According to PET-OMAD-S (machine-learned potential), Ru3Pd3Al5Ge (space group Cmm2) has a lowest zone-center optical phonon frequency (negative if imaginary) of 78.61 cm^-1.
According to PBEsol, HfZrTi$_2$Ni$_4$Si$_4$ (space group Cm, monoclinic) has a V/N of 14 A^3/atom.